First-principles data

formula	symmetry	theory	second-order elastic constant C44 [GPa]	Poisson's ratio (Voigt–Reuss–Hill average)	speed of sound (longitudinal, polycrystalline) [km s⁻¹]	isotropic aggregate VS [km s⁻¹]	θD from elastic constants [K]
K3ScCl6	R-3, no. 148	MACE-MPA-0 (machine-learned potential)	6.33	0.314	3.545	1.846	194.1